Relaxed structures from a DFT study of Au at the Σ3 (111)[1-10] symmetric tilt grain boundary in bcc Mo

They can include metastable forms and reference structures, such as a clean host or a free molecule. Learned potentials proposed many of the starting structures, and made any amorphous part.

A periodic cell (1 Au and 119 Mo atoms), relaxed in r2SCAN with the first 20 atoms held:
120
Lattice="8.9117 0 0 4.4559 7.7178 0 0 0 27.8113" pbc="T T T"
Mo 3.343 1.931 0.007
Mo 7.799 1.931 0.007
Mo 5.571 5.79 0.007
Mo 10.027 5.79 0.007
Mo 1.059 0.777 1.217
Mo 5.514 0.777 1.217
Mo 3.287 4.636 1.217
Mo 7.742 4.636 1.217
Mo 5.517 3.34 1.918
Mo 9.973 3.34 1.918
Mo 7.745 7.199 1.918
Mo 12.201 7.199 1.918
Mo 5.622 3.091 25.906
Mo 10.078 3.091 25.906
Mo 7.85 6.95 25.906
Mo 12.306 6.95 25.906
Mo 1.17 0.511 26.603
Mo 5.626 0.511 26.603
Mo 3.398 4.37 26.603
Mo 7.854 4.37 26.603
Mo 3.286 2.059 2.859
Mo 7.742 2.058 2.858
Mo 5.514 5.919 2.859
Mo 9.971 5.919 2.859
Mo 1.064 0.763 3.79
Mo 5.519 0.762 3.789
Mo 3.291 4.622 3.789
Mo 7.747 4.622 3.79
Mo 5.518 3.339 4.677
Mo 9.972 3.339 4.677
Mo 7.745 7.197 4.678
Mo 12.201 7.198 4.679
Mo 3.29 2.048 5.583
Mo 7.746 2.046 5.582
Mo 5.516 5.906 5.581
Mo 9.976 5.906 5.581
Mo 1.066 0.759 6.499
Mo 5.518 0.759 6.5
Mo 3.292 4.614 6.5
Mo 7.747 4.616 6.5
Mo 5.524 3.33 7.409
Mo 9.974 3.33 7.409
Mo 7.749 7.185 7.405
Mo 12.205 7.187 7.417
Mo 3.294 2.039 8.316
Mo 7.75 2.035 8.324
Mo 5.516 5.902 8.323
Mo 9.983 5.901 8.323
Mo 1.072 0.753 9.237
Mo 5.516 0.753 9.238
Mo 3.294 4.6 9.237
Mo 7.751 4.607 9.231
Mo 5.533 3.319 10.116
Mo 9.976 3.318 10.119
Mo 7.753 7.162 10.112
Mo 12.208 7.174 10.135
Mo 3.296 2.03 11.043
Mo 7.753 2.019 11.052
Mo 5.509 5.896 11.05
Mo 9.994 5.894 11.051
Mo 1.085 0.74 12.006
Mo 5.514 0.741 12.006
Mo 3.3 4.587 12.012
Mo 7.76 4.585 11.977
Mo 5.566 3.332 12.675
Mo 9.948 3.328 12.693
Mo 7.754 7.112 12.65
Mo 12.209 7.172 12.7
Au 3.344 1.932 13.911
Mo 7.796 1.925 13.907
Mo 5.566 5.787 13.917
Mo 10.027 5.788 13.913
Mo 7.84 6.936 15.127
Mo 12.296 6.971 15.122
Mo 5.652 3.141 15.153
Mo 10.018 3.147 15.171
Mo 1.164 0.557 15.813
Mo 5.605 0.553 15.811
Mo 3.382 4.392 15.818
Mo 7.835 4.415 15.846
Mo 3.386 1.825 16.78
Mo 7.841 1.81 16.772
Mo 5.604 5.693 16.771
Mo 10.081 5.695 16.773
Mo 5.622 3.119 17.709
Mo 10.059 3.12 17.711
Mo 7.841 6.968 17.703
Mo 12.298 6.973 17.687
Mo 1.167 0.538 18.587
Mo 5.61 0.538 18.587
Mo 3.389 4.385 18.586
Mo 7.844 4.394 18.593
Mo 3.389 1.821 19.506
Mo 7.845 1.815 19.5
Mo 5.613 5.683 19.498
Mo 10.078 5.683 19.499
Mo 5.621 3.104 20.415
Mo 10.072 3.104 20.416
Mo 7.846 6.958 20.413
Mo 12.302 6.96 20.406
Mo 1.166 0.528 21.322
Mo 5.617 0.528 21.323
Mo 3.392 4.383 21.322
Mo 7.848 4.386 21.322
Mo 3.394 1.805 22.239
Mo 7.849 1.804 22.241
Mo 5.62 5.666 22.24
Mo 10.079 5.666 22.241
Mo 5.624 3.091 23.145
Mo 10.078 3.091 23.145
Mo 7.851 6.949 23.145
Mo 12.307 6.949 23.143
Mo 1.165 0.523 24.033
Mo 5.622 0.523 24.033
Mo 3.394 4.382 24.033
Mo 7.849 4.382 24.033
Mo 3.397 1.797 24.963
Mo 7.853 1.796 24.964
Mo 5.625 5.657 24.964
Mo 10.082 5.657 24.964

A periodic cell (1 Au and 119 Mo atoms), relaxed in r2SCAN with the first 20 atoms held:
120
Lattice="8.9117 0 0 4.4559 7.7178 0 0 0 27.8113" pbc="T T T"
Mo 3.343 1.931 0.007
Mo 7.799 1.931 0.007
Mo 5.571 5.79 0.007
Mo 10.027 5.79 0.007
Mo 1.059 0.777 1.217
Mo 5.514 0.777 1.217
Mo 3.287 4.636 1.217
Mo 7.742 4.636 1.217
Mo 5.517 3.34 1.918
Mo 9.973 3.34 1.918
Mo 7.745 7.199 1.918
Mo 12.201 7.199 1.918
Mo 5.622 3.091 25.906
Mo 10.078 3.091 25.906
Mo 7.85 6.95 25.906
Mo 12.306 6.95 25.906
Mo 1.17 0.511 26.603
Mo 5.626 0.511 26.603
Mo 3.398 4.37 26.603
Mo 7.854 4.37 26.603
Mo 3.285 2.062 2.854
Mo 7.743 2.061 2.854
Mo 5.514 5.922 2.855
Mo 9.97 5.921 2.857
Mo 1.062 0.768 3.788
Mo 5.518 0.767 3.787
Mo 3.289 4.627 3.785
Mo 7.747 4.628 3.785
Mo 5.516 3.345 4.671
Mo 9.971 3.347 4.678
Mo 7.743 7.205 4.678
Mo 12.2 7.205 4.677
Mo 3.287 2.056 5.579
Mo 7.745 2.056 5.578
Mo 5.515 5.916 5.58
Mo 9.972 5.915 5.58
Mo 1.061 0.768 6.497
Mo 5.517 0.765 6.498
Mo 3.286 4.63 6.496
Mo 7.747 4.63 6.497
Mo 5.518 3.341 7.373
Mo 9.973 3.338 7.411
Mo 7.743 7.204 7.409
Mo 12.203 7.204 7.41
Mo 3.279 2.048 8.321
Mo 7.757 2.048 8.322
Mo 5.518 5.927 8.32
Mo 9.974 5.914 8.332
Mo 5.516 0.769 9.23
Mo 3.295 4.625 9.226
Mo 7.74 4.626 9.226
Mo 1.063 0.764 9.262
Mo 5.519 3.337 9.973
Mo 9.977 3.32 10.13
Mo 7.733 7.195 10.126
Mo 12.22 7.194 10.128
Mo 9.975 5.906 11.027
Mo 3.315 2.066 11.077
Mo 7.725 2.065 11.069
Mo 5.519 5.875 11.09
Mo 5.52 0.672 11.996
Mo 1.068 0.757 12.035
Mo 3.244 4.65 12.03
Mo 7.804 4.655 12.021
Au 5.527 3.305 12.572
Mo 9.974 3.345 12.689
Mo 7.76 7.188 12.695
Mo 12.191 7.19 12.694
Mo 7.806 1.921 13.942
Mo 3.341 1.92 13.958
Mo 5.573 5.791 13.985
Mo 10.025 5.788 13.958
Mo 5.613 3.113 15.099
Mo 10.083 3.084 15.117
Mo 12.325 6.945 15.119
Mo 7.828 6.951 15.121
Mo 5.619 0.554 15.813
Mo 7.831 4.374 15.843
Mo 1.159 0.539 15.866
Mo 3.402 4.377 15.861
Mo 3.399 1.804 16.771
Mo 7.845 1.806 16.764
Mo 5.623 5.664 16.783
Mo 10.078 5.665 16.768
Mo 5.62 3.095 17.712
Mo 10.075 3.1 17.711
Mo 7.852 6.958 17.705
Mo 12.3 6.959 17.708
Mo 1.167 0.521 18.598
Mo 5.625 0.521 18.594
Mo 3.397 4.374 18.597
Mo 7.85 4.373 18.595
Mo 3.394 1.805 19.498
Mo 7.851 1.806 19.498
Mo 5.624 5.667 19.499
Mo 10.079 5.666 19.496
Mo 5.623 3.091 20.414
Mo 10.08 3.091 20.417
Mo 7.851 6.948 20.415
Mo 12.308 6.947 20.416
Mo 1.168 0.515 21.327
Mo 5.624 0.515 21.323
Mo 3.396 4.375 21.326
Mo 7.853 4.375 21.325
Mo 3.398 1.797 22.243
Mo 7.853 1.797 22.242
Mo 5.626 5.657 22.244
Mo 10.081 5.656 22.243
Mo 5.626 3.083 23.146
Mo 10.082 3.084 23.148
Mo 7.854 6.943 23.147
Mo 12.309 6.943 23.148
Mo 1.167 0.519 24.033
Mo 5.624 0.518 24.035
Mo 3.396 4.377 24.034
Mo 7.852 4.377 24.034
Mo 3.399 1.794 24.968
Mo 7.854 1.794 24.968
Mo 5.627 5.653 24.967
Mo 10.082 5.653 24.967

A periodic cell (1 Au and 119 Mo atoms), relaxed in r2SCAN with the first 20 atoms held:
120
Lattice="8.9117 0 0 4.4559 7.7178 0 0 0 27.8113" pbc="T T T"
Mo 3.343 1.931 0.007
Mo 7.799 1.931 0.007
Mo 5.571 5.79 0.007
Mo 10.027 5.79 0.007
Mo 1.059 0.777 1.217
Mo 5.514 0.777 1.217
Mo 3.287 4.636 1.217
Mo 7.742 4.636 1.217
Mo 5.517 3.34 1.918
Mo 9.973 3.34 1.918
Mo 7.745 7.199 1.918
Mo 12.201 7.199 1.918
Mo 5.622 3.091 25.906
Mo 10.078 3.091 25.906
Mo 7.85 6.95 25.906
Mo 12.306 6.95 25.906
Mo 1.17 0.511 26.603
Mo 5.626 0.511 26.603
Mo 3.398 4.37 26.603
Mo 7.854 4.37 26.603
Mo 3.286 2.062 2.855
Mo 7.742 2.062 2.855
Mo 5.514 5.921 2.855
Mo 9.97 5.921 2.855
Mo 1.063 0.767 3.789
Mo 5.518 0.768 3.789
Mo 3.291 4.626 3.788
Mo 7.746 4.627 3.788
Mo 5.516 3.346 4.676
Mo 9.972 3.346 4.676
Mo 7.744 7.204 4.675
Mo 12.2 7.204 4.675
Mo 3.287 2.056 5.579
Mo 7.745 2.056 5.578
Mo 5.516 5.914 5.58
Mo 9.973 5.915 5.579
Mo 1.062 0.768 6.495
Mo 5.518 0.767 6.496
Mo 3.289 4.627 6.498
Mo 7.746 4.627 6.497
Mo 5.519 3.34 7.408
Mo 9.974 3.341 7.407
Mo 7.747 7.2 7.405
Mo 12.201 7.2 7.406
Mo 3.29 2.054 8.324
Mo 7.749 2.054 8.323
Mo 5.519 5.914 8.324
Mo 9.975 5.913 8.326
Mo 1.064 0.763 9.225
Mo 5.517 0.769 9.225
Mo 3.294 4.625 9.229
Mo 7.742 4.626 9.228
Mo 5.521 3.332 10.11
Mo 9.979 3.333 10.117
Mo 7.75 7.186 10.112
Mo 12.205 7.185 10.115
Mo 3.292 2.056 11.047
Mo 7.748 2.053 11.041
Mo 5.519 5.905 11.062
Mo 9.976 5.91 11.054
Mo 1.073 0.746 11.958
Mo 5.522 0.769 11.958
Mo 3.319 4.602 12.004
Mo 7.732 4.606 11.988
Mo 5.529 3.313 12.723
Mo 9.97 3.316 12.698
Mo 7.747 7.207 12.704
Mo 12.207 7.213 12.704
Mo 7.806 1.93 13.843
Mo 3.335 1.931 13.862
Mo 5.569 5.795 13.884
Mo 10.027 5.783 13.864
Mo 10.079 3.107 15.126
Mo 7.856 6.942 15.132
Mo 12.299 6.942 15.129
Au 5.607 3.114 15.251
Mo 1.165 0.529 15.787
Mo 5.623 0.464 15.784
Mo 3.32 4.423 15.824
Mo 7.911 4.414 15.808
Mo 3.422 1.82 16.742
Mo 7.821 1.823 16.734
Mo 5.623 5.64 16.755
Mo 10.077 5.667 16.794
Mo 10.074 3.083 17.695
Mo 7.838 6.967 17.692
Mo 12.315 6.969 17.694
Mo 5.623 3.093 17.85
Mo 1.167 0.522 18.561
Mo 5.625 0.524 18.595
Mo 3.396 4.374 18.595
Mo 7.851 4.373 18.596
Mo 3.383 1.802 19.502
Mo 7.863 1.802 19.503
Mo 5.623 5.679 19.5
Mo 10.079 5.666 19.489
Mo 5.624 3.091 20.449
Mo 10.08 3.087 20.413
Mo 12.312 6.95 20.412
Mo 7.848 6.951 20.411
Mo 1.169 0.515 21.325
Mo 5.624 0.513 21.324
Mo 3.393 4.379 21.325
Mo 7.856 4.379 21.325
Mo 3.396 1.797 22.243
Mo 7.854 1.797 22.242
Mo 5.625 5.658 22.243
Mo 10.081 5.658 22.242
Mo 10.082 3.084 23.144
Mo 7.854 6.944 23.145
Mo 12.309 6.944 23.145
Mo 5.626 3.084 23.152
Mo 1.168 0.519 24.034
Mo 5.624 0.517 24.036
Mo 3.394 4.378 24.037
Mo 7.853 4.378 24.037
Mo 3.398 1.794 24.968
Mo 7.855 1.794 24.968
Mo 5.627 5.655 24.968
Mo 10.082 5.653 24.966

A periodic cell (1 Au and 119 Mo atoms), relaxed in r2SCAN with the first 20 atoms held:
120
Lattice="8.9117 0 0 4.4559 7.7178 0 0 0 27.8113" pbc="T T T"
Mo 3.343 1.931 0.007
Mo 7.799 1.931 0.007
Mo 5.571 5.79 0.007
Mo 10.027 5.79 0.007
Mo 1.059 0.777 1.217
Mo 5.514 0.777 1.217
Mo 3.287 4.636 1.217
Mo 7.742 4.636 1.217
Mo 5.517 3.34 1.918
Mo 9.973 3.34 1.918
Mo 7.745 7.199 1.918
Mo 12.201 7.199 1.918
Mo 5.622 3.091 25.906
Mo 10.078 3.091 25.906
Mo 7.85 6.95 25.906
Mo 12.306 6.95 25.906
Mo 1.17 0.511 26.603
Mo 5.626 0.511 26.603
Mo 3.398 4.37 26.603
Mo 7.854 4.37 26.603
Mo 3.287 2.06 2.858
Mo 7.742 2.06 2.857
Mo 5.514 5.918 2.857
Mo 9.971 5.919 2.857
Mo 1.064 0.763 3.791
Mo 5.52 0.763 3.791
Mo 3.291 4.623 3.792
Mo 7.748 4.622 3.792
Mo 5.518 3.34 4.678
Mo 9.973 3.34 4.677
Mo 7.746 7.199 4.678
Mo 12.201 7.199 4.678
Mo 3.291 2.048 5.582
Mo 7.746 2.048 5.582
Mo 5.518 5.907 5.582
Mo 9.974 5.907 5.585
Mo 1.064 0.76 6.501
Mo 5.52 0.76 6.501
Mo 3.292 4.618 6.502
Mo 7.747 4.618 6.502
Mo 5.521 3.33 7.41
Mo 9.977 3.328 7.41
Mo 7.747 7.19 7.411
Mo 12.207 7.19 7.411
Mo 3.294 2.042 8.327
Mo 7.75 2.042 8.326
Mo 5.522 5.902 8.327
Mo 9.978 5.902 8.325
Mo 5.523 0.749 9.236
Mo 1.067 0.751 9.243
Mo 3.294 4.611 9.236
Mo 7.752 4.611 9.236
Mo 5.526 3.315 10.111
Mo 9.981 3.319 10.118
Mo 7.756 7.173 10.126
Mo 12.207 7.174 10.123
Mo 3.301 2.033 11.058
Mo 7.75 2.033 11.059
Mo 5.526 5.888 11.057
Mo 9.98 5.893 11.071
Mo 1.071 0.741 11.983
Mo 5.528 0.737 11.988
Mo 3.301 4.595 11.977
Mo 7.757 4.596 11.981
Mo 5.529 3.312 12.675
Mo 9.986 3.299 12.688
Mo 7.75 7.168 12.698
Mo 12.22 7.167 12.694
Mo 3.335 1.929 13.934
Mo 7.807 1.925 13.938
Mo 5.567 5.782 13.927
Mo 10.024 5.787 13.922
Mo 5.611 3.112 15.107
Mo 10.062 3.222 15.127
Mo 7.913 6.939 15.136
Mo 12.212 6.939 15.132
Au 1.144 0.576 15.428
Mo 5.608 0.546 15.875
Mo 3.377 4.413 15.867
Mo 7.839 4.413 15.87
Mo 5.614 5.679 16.748
Mo 3.396 1.831 16.759
Mo 7.827 1.833 16.765
Mo 10.07 5.686 16.788
Mo 5.613 3.116 17.726
Mo 10.069 3.091 17.701
Mo 7.827 6.98 17.714
Mo 12.314 6.982 17.709
Mo 1.162 0.53 18.588
Mo 5.616 0.536 18.596
Mo 3.392 4.391 18.592
Mo 7.842 4.392 18.594
Mo 3.392 1.822 19.496
Mo 7.843 1.821 19.496
Mo 5.617 5.674 19.497
Mo 10.075 5.676 19.488
Mo 5.619 3.101 20.415
Mo 10.074 3.104 20.413
Mo 7.849 6.958 20.416
Mo 12.3 6.958 20.415
Mo 1.165 0.525 21.305
Mo 5.62 0.522 21.324
Mo 3.389 4.385 21.323
Mo 7.851 4.385 21.324
Mo 3.394 1.805 22.236
Mo 7.85 1.805 22.236
Mo 5.622 5.664 22.237
Mo 10.078 5.664 22.243
Mo 5.623 3.09 23.144
Mo 10.079 3.083 23.142
Mo 7.847 6.952 23.142
Mo 12.312 6.952 23.142
Mo 1.166 0.522 24.037
Mo 5.622 0.523 24.033
Mo 3.394 4.381 24.033
Mo 7.85 4.381 24.033
Mo 3.399 1.797 24.966
Mo 7.852 1.797 24.966
Mo 5.625 5.655 24.965
Mo 10.082 5.655 24.96

A periodic cell (1 Au and 119 Mo atoms), relaxed in r2SCAN with the first 20 atoms held:
120
Lattice="8.9117 0 0 4.4559 7.7178 0 0 0 27.8113" pbc="T T T"
Mo 3.343 1.931 0.007
Mo 7.799 1.931 0.007
Mo 5.571 5.79 0.007
Mo 10.027 5.79 0.007
Mo 1.059 0.777 1.217
Mo 5.514 0.777 1.217
Mo 3.287 4.636 1.217
Mo 7.742 4.636 1.217
Mo 5.517 3.34 1.918
Mo 9.973 3.34 1.918
Mo 7.745 7.199 1.918
Mo 12.201 7.199 1.918
Mo 5.622 3.091 25.906
Mo 10.078 3.091 25.906
Mo 7.85 6.95 25.906
Mo 12.306 6.95 25.906
Mo 1.17 0.511 26.603
Mo 5.626 0.511 26.603
Mo 3.398 4.37 26.603
Mo 7.854 4.37 26.603
Mo 3.288 2.061 2.857
Mo 7.741 2.061 2.856
Mo 5.514 5.919 2.857
Mo 9.97 5.919 2.863
Mo 1.063 0.765 3.786
Mo 5.519 0.764 3.789
Mo 3.291 4.623 3.79
Mo 7.747 4.623 3.789
Mo 5.517 3.341 4.678
Mo 9.973 3.335 4.68
Mo 7.74 7.203 4.681
Mo 12.205 7.203 4.681
Mo 3.29 2.049 5.585
Mo 7.744 2.049 5.586
Mo 5.517 5.909 5.584
Mo 9.973 5.909 5.579
Mo 1.063 0.762 6.517
Mo 5.519 0.758 6.498
Mo 3.287 4.621 6.498
Mo 7.75 4.622 6.498
Mo 5.52 3.332 7.408
Mo 9.976 3.335 7.406
Mo 7.749 7.189 7.41
Mo 12.202 7.188 7.409
Mo 3.297 2.045 8.326
Mo 7.744 2.045 8.325
Mo 5.521 5.9 8.325
Mo 9.975 5.907 8.335
Mo 1.064 0.755 9.236
Mo 5.522 0.756 9.232
Mo 3.295 4.61 9.228
Mo 7.747 4.609 9.229
Mo 5.524 3.318 10.097
Mo 9.979 3.304 10.107
Mo 7.731 7.187 10.121
Mo 12.227 7.187 10.117
Mo 9.979 5.892 11.037
Mo 3.304 2.04 11.066
Mo 7.746 2.038 11.073
Mo 5.523 5.874 11.057
Mo 3.295 4.596 11.948
Mo 5.53 0.73 11.955
Mo 7.762 4.593 11.953
Au 1.082 0.713 12.386
Mo 5.522 3.313 12.714
Mo 9.987 3.393 12.685
Mo 7.837 7.116 12.695
Mo 12.134 7.115 12.693
Mo 3.338 1.924 13.892
Mo 7.794 1.929 13.9
Mo 5.57 5.8 13.882
Mo 10.025 5.787 13.905
Mo 5.616 3.114 15.146
Mo 10.066 3.113 15.123
Mo 7.834 6.98 15.132
Mo 12.302 6.981 15.13
Mo 1.16 0.541 15.841
Mo 5.613 0.545 15.846
Mo 3.386 4.403 15.835
Mo 7.841 4.404 15.842
Mo 3.391 1.827 16.764
Mo 7.842 1.826 16.767
Mo 5.616 5.679 16.762
Mo 10.073 5.682 16.752
Mo 5.615 3.112 17.712
Mo 10.071 3.115 17.697
Mo 7.845 6.97 17.704
Mo 12.297 6.969 17.701
Mo 1.163 0.532 18.58
Mo 5.618 0.531 18.587
Mo 3.39 4.392 18.587
Mo 7.848 4.393 18.587
Mo 3.391 1.819 19.495
Mo 7.848 1.818 19.495
Mo 5.619 5.677 19.496
Mo 10.076 5.676 19.497
Mo 5.62 3.099 20.412
Mo 10.076 3.097 20.411
Mo 7.846 6.96 20.412
Mo 12.306 6.961 20.412
Mo 1.166 0.523 21.321
Mo 5.621 0.524 21.32
Mo 3.394 4.382 21.32
Mo 7.849 4.383 21.32
Mo 3.394 1.804 22.24
Mo 7.851 1.804 22.24
Mo 5.623 5.663 22.24
Mo 10.079 5.663 22.237
Mo 5.624 3.089 23.144
Mo 10.08 3.089 23.144
Mo 7.852 6.947 23.145
Mo 12.307 6.947 23.145
Mo 1.166 0.522 24.032
Mo 5.622 0.522 24.031
Mo 3.394 4.381 24.031
Mo 7.851 4.381 24.031
Mo 3.398 1.797 24.965
Mo 7.854 1.797 24.965
Mo 5.626 5.655 24.965
Mo 10.082 5.656 24.965

A periodic cell (1 Au and 119 Mo atoms), relaxed in r2SCAN with the first 20 atoms held:
120
Lattice="8.9117 0 0 4.4559 7.7178 0 0 0 27.8113" pbc="T T T"
Mo 3.343 1.931 0.007
Mo 7.799 1.931 0.007
Mo 5.571 5.79 0.007
Mo 10.027 5.79 0.007
Mo 1.059 0.777 1.217
Mo 5.514 0.777 1.217
Mo 3.287 4.636 1.217
Mo 7.742 4.636 1.217
Mo 5.517 3.34 1.918
Mo 9.973 3.34 1.918
Mo 7.745 7.199 1.918
Mo 12.201 7.199 1.918
Mo 5.622 3.091 25.906
Mo 10.078 3.091 25.906
Mo 7.85 6.95 25.906
Mo 12.306 6.95 25.906
Mo 1.17 0.511 26.603
Mo 5.626 0.511 26.603
Mo 3.398 4.37 26.603
Mo 7.854 4.37 26.603
Mo 3.285 2.064 2.856
Mo 7.741 2.063 2.856
Mo 5.513 5.923 2.857
Mo 9.969 5.923 2.857
Mo 1.062 0.77 3.789
Mo 5.517 0.77 3.79
Mo 3.289 4.629 3.789
Mo 7.745 4.629 3.789
Mo 5.514 3.349 4.677
Mo 9.971 3.349 4.676
Mo 7.742 7.208 4.677
Mo 12.198 7.208 4.68
Mo 3.287 2.06 5.584
Mo 7.742 2.061 5.58
Mo 5.514 5.918 5.581
Mo 9.971 5.918 5.581
Mo 1.06 0.774 6.502
Mo 5.515 0.774 6.502
Mo 3.287 4.632 6.503
Mo 7.743 4.633 6.499
Mo 5.518 3.348 7.41
Mo 9.97 3.348 7.41
Mo 7.744 7.204 7.408
Mo 12.199 7.207 7.405
Mo 3.288 2.062 8.328
Mo 7.743 2.063 8.327
Mo 5.515 5.921 8.328
Mo 9.972 5.921 8.328
Mo 1.062 0.775 9.229
Mo 5.513 0.775 9.23
Mo 3.287 4.631 9.23
Mo 7.744 4.633 9.236
Mo 5.513 3.338 10.126
Mo 9.979 3.337 10.127
Mo 7.745 7.202 10.123
Mo 12.201 7.198 10.116
Mo 3.287 2.063 11.045
Mo 7.745 2.059 11.045
Mo 5.51 5.92 11.046
Mo 9.977 5.917 11.048
Mo 1.076 0.771 11.987
Mo 5.508 0.77 11.986
Mo 3.292 4.615 11.999
Mo 7.749 4.621 11.957
Mo 5.545 3.354 12.729
Mo 9.948 3.351 12.74
Mo 7.744 7.162 12.717
Mo 12.2 7.21 12.668
Mo 3.342 1.931 13.876
Mo 7.792 1.94 13.895
Mo 5.587 5.795 13.889
Mo 10.01 5.801 13.896
Mo 12.31 6.944 15.087
Mo 5.543 3.041 15.16
Mo 10.154 3.05 15.162
Mo 7.858 7.057 15.163
Mo 7.853 4.382 15.686
Mo 1.088 0.48 15.787
Mo 5.709 0.48 15.8
Mo 3.396 4.473 15.776
Au 3.398 1.805 16.751
Mo 7.857 1.81 16.761
Mo 5.637 5.653 16.753
Mo 10.078 5.654 16.759
Mo 5.701 3.134 17.717
Mo 10.007 3.135 17.719
Mo 7.855 6.868 17.714
Mo 12.312 6.95 17.697
Mo 1.202 0.525 18.561
Mo 5.602 0.526 18.563
Mo 3.403 4.343 18.561
Mo 7.857 4.375 18.615
Mo 3.402 1.8 19.549
Mo 7.857 1.786 19.499
Mo 5.614 5.67 19.498
Mo 10.099 5.67 19.499
Mo 5.632 3.085 20.421
Mo 10.082 3.084 20.419
Mo 7.857 6.942 20.423
Mo 12.313 6.946 20.386
Mo 1.172 0.513 21.321
Mo 5.63 0.512 21.322
Mo 3.4 4.373 21.319
Mo 7.856 4.372 21.313
Mo 7.857 1.79 22.239
Mo 5.622 5.657 22.238
Mo 10.092 5.656 22.238
Mo 3.401 1.795 22.25
Mo 5.632 3.085 23.136
Mo 10.081 3.084 23.136
Mo 7.856 6.937 23.138
Mo 12.312 6.94 23.141
Mo 1.172 0.518 24.032
Mo 5.624 0.518 24.032
Mo 3.397 4.374 24.032
Mo 7.854 4.376 24.035
Mo 3.4 1.794 24.962
Mo 7.856 1.793 24.963
Mo 5.627 5.652 24.964
Mo 10.085 5.652 24.964

A slab (1 Au and 120 Mo atoms), relaxed in r2SCAN with the first 20 atoms held:
121
Lattice="8.9117 0 0 4.4559 7.7178 0 0 0 39.11" pbc="T T F"
Mo 5.629 3.098 18.113
Mo 10.085 3.098 18.113
Mo 7.857 6.957 18.113
Mo 12.313 6.957 18.113
Mo 1.177 0.522 18.783
Mo 5.633 0.522 18.783
Mo 3.405 4.381 18.783
Mo 7.861 4.381 18.783
Mo 3.335 1.945 20.019
Mo 7.791 1.945 20.019
Mo 5.563 5.804 20.019
Mo 10.019 5.804 20.019
Mo 1.04 0.786 21.205
Mo 5.496 0.786 21.205
Mo 3.268 4.644 21.205
Mo 7.724 4.644 21.205
Mo 5.498 3.351 21.928
Mo 9.954 3.351 21.928
Mo 7.726 7.21 21.928
Mo 12.182 7.21 21.928
Au 3.404 4.368 5.367
Mo 3.404 1.761 6.479
Mo 7.86 1.798 6.469
Mo 5.664 5.679 6.478
Mo 10.056 5.679 6.478
Mo 5.621 3.097 7.199
Mo 10.099 3.097 7.199
Mo 7.86 6.945 7.219
Mo 12.316 6.934 7.201
Mo 1.176 0.515 7.939
Mo 5.633 0.515 7.939
Mo 7.86 4.37 7.941
Mo 3.405 4.374 8.077
Mo 3.405 1.801 8.95
Mo 7.861 1.803 8.923
Mo 5.634 5.662 8.951
Mo 10.087 5.662 8.951
Mo 5.645 3.081 9.857
Mo 10.076 3.081 9.857
Mo 7.861 6.947 9.853
Mo 12.317 6.963 9.856
Mo 1.174 0.519 10.784
Mo 5.636 0.519 10.784
Mo 3.405 4.377 10.804
Mo 7.861 4.374 10.785
Mo 3.405 1.805 11.691
Mo 7.861 1.804 11.696
Mo 5.632 5.662 11.691
Mo 10.09 5.662 11.691
Mo 5.634 3.087 12.61
Mo 10.089 3.087 12.61
Mo 7.862 6.947 12.617
Mo 12.317 6.947 12.611
Mo 1.179 0.513 13.513
Mo 5.632 0.513 13.513
Mo 3.406 4.375 13.517
Mo 7.862 4.376 13.514
Mo 3.406 1.799 14.421
Mo 7.862 1.8 14.42
Mo 5.635 5.659 14.422
Mo 10.09 5.659 14.422
Mo 5.636 3.087 15.326
Mo 10.09 3.087 15.326
Mo 7.862 6.948 15.325
Mo 12.318 6.949 15.326
Mo 1.176 0.523 16.219
Mo 5.631 0.523 16.219
Mo 3.404 4.382 16.219
Mo 7.859 4.382 16.22
Mo 3.407 1.801 17.157
Mo 7.863 1.802 17.159
Mo 5.635 5.66 17.156
Mo 10.091 5.66 17.156
Mo 3.266 2.073 22.866
Mo 7.722 2.073 22.866
Mo 5.494 5.932 22.866
Mo 9.95 5.932 22.866
Mo 1.042 0.782 23.8
Mo 5.497 0.782 23.8
Mo 3.27 4.641 23.8
Mo 7.726 4.641 23.8
Mo 5.494 3.359 24.684
Mo 9.95 3.359 24.684
Mo 7.721 7.217 24.684
Mo 12.177 7.217 24.684
Mo 3.266 2.07 25.587
Mo 7.722 2.07 25.587
Mo 5.494 5.929 25.587
Mo 9.95 5.929 25.587
Mo 1.039 0.782 26.494
Mo 5.495 0.782 26.494
Mo 3.267 4.641 26.494
Mo 7.723 4.641 26.494
Mo 5.495 3.357 27.411
Mo 9.951 3.357 27.411
Mo 7.723 7.215 27.411
Mo 12.179 7.216 27.411
Mo 3.267 2.071 28.325
Mo 7.722 2.071 28.325
Mo 5.494 5.929 28.325
Mo 9.95 5.929 28.325
Mo 1.039 0.781 29.259
Mo 5.495 0.781 29.259
Mo 3.267 4.64 29.259
Mo 7.723 4.64 29.259
Mo 5.495 3.354 30.152
Mo 9.951 3.354 30.152
Mo 7.723 7.213 30.152
Mo 12.178 7.213 30.152
Mo 3.267 2.065 31.159
Mo 7.723 2.065 31.159
Mo 5.495 5.924 31.159
Mo 9.951 5.924 31.159
Mo 1.039 0.781 31.882
Mo 5.495 0.781 31.882
Mo 3.267 4.64 31.882
Mo 7.723 4.64 31.882
Mo 5.495 3.348 32.606
Mo 9.951 3.348 32.606
Mo 7.723 7.207 32.606
Mo 12.179 7.207 32.606
